First-principles data

compound; space group; case; functional; volume [Å³ per atom]
cubic GeSi7; P-43m, #215; -; DFT (PBEsol); 20
MgCuO2; P-6m2; +1% biaxial strain in the (0001) plane; DFT (PBEsol); 11
monoclinic WMoS2Se2; Cm, #8; -; r2SCAN+D3(BJ); 19
La2PtAuAl6; Cm; at 2 GPa; DFT (PBEsol); 20
orthorhombic CaSmCo3As2; Pmma, #51; -; DFT (PBE); 17
orthorhombic Pb2Zr2N3F3; Pmmm, #47; -; PET-MAD-S 1.6 (machine-learned potential); 15
trigonal Lu2YSc3O9; P3m1, #156; -; MS2; 12
orthorhombic NiWMo2; Cmm2, #35; uniaxial strain ∥ [100]: +1.6%; DFT (PBEsol); 14